Formula; Case; Functional; Remark; Result
gaseous SiH3(CF3); name: (trifluoromethyl)silane; ωB97M-V without VV10//ωB97X-D3(BJ); -; μ_tot 2.31 D
initially clean Ge(100)-p(2×2) with buckled dimers after adsorption of 6.3 O atoms per nm²; removal of one surface atom as GeO(g), 1.28 nm^2 surface supercell; RPBE//r2SCAN+rVV10; "not checked against measurements; a rebuilt layer, which a real surface needn't reach; an upper bound"; energy required for removal at the least strongly held site found, any ligands being taken from the surface 1.93 eV
GaEt3 adsorbed on Si0.5Ge0.5(100), with OH on each dimer's Si and H on its Ge, on alternate sides of the row; coverage 0.82 per nm², intact; HSE06-D3//r2SCAN+rVV10; "not checked against measurements; one random arrangement of the alloy"; ΔE_ads (negative means binding) -1.14 eV
amorphous InGaZnO4 (cooled at 270 K/ps); "Zn atom (neighbours O at 1.93, 2.10 and 2.13 Å; H at 1.62 Å; nearest metal Zn at 2.87 Å; 1.62 Å from the defect) at an O vacancy holding two H (charge +2; as one H on metal and a hydroxyl; the missing O was bonded to 3 Zn; nearest metals Zn at 1.8 Å, Zn at 2.2 Å, Zn at 2.5 Å, Zn at 3.2 Å and In at 3.7 Å)"; LAK ΔSCF on r2SCAN geometries; "not checked against measurements; a learned potential made the glass; without the cell's charged background, about 0.2 eV higher per unit of positive charge"; ΔE_B(Zn 2p) with respect to the pristine-film Zn average 0.82 eV
interstitial C at the coincidence interface of Al-terminated θ-CuAl2(001) with TiN(001); interfacial solute density of one atom per 0.72 nm², 1:4 surface cells in coincidence at 0°, TiN side strained by 0.3% and 0.3%; PBEsol; "not checked against measurements; an idealized interface, with no sites tried inside the TiN"; E_seg at the most stable site, relative to a bulk CuAl2 interstitial site (negative = bound) 0.02 eV
monoclinic hafnium(IV) oxide; complex of interstitial H and interstitial H (H_i–H_i), q = +1, S = 1/2, approximately C1 symmetry; PBEsol on HSE06 geometries; this charge is never the stable one; "integrated spin density summed over all H sites 0.02 electrons; integrated spin density summed over all Hf sites 0.63 electrons; integrated spin density summed over all O sites 0.36 electrons"
gas-phase reaction AlI3 → AlI2 + I; -; a collision-limit estimate on r2SCAN-D4//PBE0-D3(BJ) with Lindemann falloff; not checked against measurements; log k upper limit (base 10, k in s⁻¹) at 300 °C and 100 Pa N2 -14.8
BCl3 + HI → BCl2I + HCl (gas-phase protonolysis); -; transition-state theory with Eckart tunneling on CCSD(T)//ωB97X-D3(BJ); "the same calculation in ωB97M-V missed its lab check on rates; its basis overbinds saddles with such heavy atoms, so the barrier is probably too low"; "log10 of the high-pressure-limit rate constant (cm³ molecule⁻¹ s⁻¹) at 100 °C -27.8; log10 of the high-pressure-limit rate constant (cm³ molecule⁻¹ s⁻¹) at 200 °C -24.6; log10 of the high-pressure-limit rate constant (cm³ molecule⁻¹ s⁻¹) at 300 °C -22.4; log10 of the high-pressure-limit rate constant (cm³ molecule⁻¹ s⁻¹) at 400 °C -20.9"